{"formula": "TaSiC2", "sg": "P6_3mc", "case": "Vac(C)^{0} (next to 1 Si and 3 Ta), pure-element reservoirs, 32-atom supercell", "xc": "GGA-PBE", "E_form [eV]": 1.11}